DFT results

| compound | symmetry | system | functional | result |
|---|---|---|---|---|
| infinite-layer SrCuO2 | - | - | HSEsol+SOC | N(E) within ~0.2 eV of E_F 0.138 states/eV per atom |
| Cu2HfAs2 | P-3m1 | - | r²SCAN+D3(BJ)+SOC | N(E) within ~0.2 eV of E_F 0.123 states/eV per atom |
| ZrTiN2 | Pmmn | - | optB88-vdW | N(E) within ~0.2 eV of E_F 0.388 states/eV per atom |
| Mg3Ir2RhSn3 | P-62m | on the lattice of Mg3Ir2RhGa3 | r²SCAN+SOC | N(E) within ~0.2 eV of E_F 0.363 states/eV per atom |
| TiIrHgAl | F-43m | - | BLYP | N(E) within ~0.2 eV of E_F 0.599 states/eV per atom; average electron speed at the Fermi level 2.707 10⁵ m/s |
| PdPtSi2 | Pmn21 | in the CoPtSi2 lattice | v2-sregTM | N(E) within ~0.2 eV of E_F 0.253 states/eV per atom |
| Hf4RhZn | P4/mmm | +3% biaxial strain parallel to (001) | optB86b-vdW | N(E) within ~0.2 eV of E_F 0.633 states/eV per atom; strain energy per atom 18.40 meV/atom; mean in-plane stress σ_∥ (positive = tensile) 5.344 GPa |
| SrZrPd2 | P4/mmm | -1.5% biaxial strain parallel to (001), zero out-of-plane strain | rMS-RPBEl | N(E) within ~0.2 eV of E_F 0.641 states/eV per atom; strain energy per atom 5.938 meV/atom; mean in-plane stress σ_∥ (positive = tensile) -2.754 GPa |